r²SCAN+rVV10 gives Li (110) bonded to N-terminated ε-Fe2N-type Ta$_{2}$N (0001) a work of separation of 2.58 J m-2, a work of adhesion (limited to the metal's work of cohesion) of 1.10 J m-2, an equilibrium contact angle of 0 ° and an interfacial distance of 1.17 Å.

r2SCAN gives Sc6N5 (C2/m) a r²SCAN adhesion energy per unit area on copper (111) of 1.51 J m-2, a γ$_{int}$ with Cu(111) (r2SCAN) of 1.43 J m-2 and a W$_{ad}$/W$_{coh}$ with Cu(111) (r2SCAN) of 0.48.

r²SCAN+rVV10 with HSE06 band edges predicts that BaSiO$_{3}$ (001) deposited on InP (110) has a valence band step from InP to BaSiO$_{3}$ of -2.35 eV and a conduction band step from InP to BaSiO$_{3}$ of 2.73 eV.

r²SCAN+rVV10 predicts that a CrB (010)/Ba$_{2}$PbO$_{4}$ (001) stack (remark: this method failed a lab check: work of separation) has a work of separation of 2.00 J m-2.

r²SCAN+rVV10 predicts that P-6m2 WC(10-10) on R-3m CuGaO2(01-12) (remark: this method failed a lab check: work of separation) has a work of separation of 2.09 J m-2.

r²SCAN+rVV10 predicts that Im-3m V(100) on P4/nmm TaMoN(001) has a work of separation of 4.99 J m-2, a smallest cross-interface atomic separation of 1.95 Å and a contact potential difference Φ(V) − Φ(TaMoN) of 1.00 eV.

r²SCAN+rVV10 with HSE06 band edges predicts that MgF$_{2}$ (100) deposited on LaSF (001), coincidence cell 2 has a valence band step from LaSF to MgF$_{2}$ of -4.72 eV and a conduction band step from LaSF to MgF$_{2}$ of 2.55 eV.

r²SCAN+rVV10 predicts that P42/mnm MgF2(110) on F-43m InSb(110) has a work of separation of 0.562 J m-2, a smallest cross-interface atomic separation of 2.39 Å and an interface dipole of 0.332 eV.

r²SCAN+rVV10 gives a Ti (0001)/cubic ZrO$_{2}$ (110) stack (remark: this method failed a lab check: work of separation) a work of separation of 2.90 J m-2.

r2SCAN gives BaAg$_{2}$In$_{5}$ (#71) a total magnetic moment per atom of 0.00 Bohr magnetons per atom.

r²SCAN+rVV10 gives a ScSi (010)/PbTi$_{3}$O$_{7}$ (100) stack a smallest cross-interface atomic separation of 1.99 Å and an interface dipole of -0.318 eV.

a dielectric-dependent hybrid + spin-orbit coupling gives AgNbO3/Ca0.5Pb0.5SnO3 on SrTiO3(001) a valence band step from Ca$_{0.5}$Pb$_{0.5}$SnO$_{3}$ to AgNbO$_{3}$ of -0.0657 eV, a calculated bandgap of AgNbO$_{3}$ of 2.18 eV and a calculated bandgap of Ca$_{0.5}$Pb$_{0.5}$SnO$_{3}$ of 3.51 eV.